Simulation summary

| formula | symmetry | case | functional | remark | surface energy [J m-2] |
|---|---|---|---|---|---|
| monoclinic LaAgCu | C2/m | (110) surface plane, 7.7 Å thick layer | PBEsol | - | 1.28 |
| monoclinic GaAlN₂ | Cm | (010) surface plane, 7.9 Å thick layer | r2SCAN | - | 2.25 |
| tetragonal NbPd₂Al₃ | P4/mmm | (101) surface plane, 11.3 Å thick layer | MS-PBEl | doubtful: it includes the strain energy of another functional's geometry | 1.91 |
| monoclinic Ni₃In₄ | C2/m | (110) surface plane, 11.6 Å thick layer | PBEsol | - | 1.23 |
| tetragonal LaScP | I4/mmm | (100) surface plane, 8.3 Å thick layer | PET-OMat-S (machine-learned potential) | - | 0.81 |
| Ti4ZnGeC2 | P-6m2 | (11-20) surface, 4.6 Å film | LDA | doubtful: it includes the strain energy of another functional's geometry | 2.57 |
| hexagonal HfAuAl | P6̄m2 | (112̄0) surface plane, 11.0 Å thick layer | MS1 | - | 1.84 |
| Hf2Ta2NbC5 | I4/mmm | (110) surface, 9.0 Å film | r2SCAN | - | 1.59 |
| rhombohedral Ta₇Mo | R3̄m | (112̄0) surface plane, 11.5 Å thick layer | rev-vdW-DF2 | doubtful: it includes the strain energy of another functional's geometry | 2.77 |
| Cu8Sb | I4/mmm | (110) surface, 11.0 Å film | r2SCAN+SOC | - | 1.79 |
| tetragonal Al₂GeTe | I4̄2d | (110) surface plane, 6.3 Å thick layer | MS-PBEl | doubtful: it includes the strain energy of another functional's geometry | 0.65 |
| tetragonal Ti₃Ru | P4/mmm | (110) surface plane, 4.3 Å thick layer | PBEsol | - | 2.10 |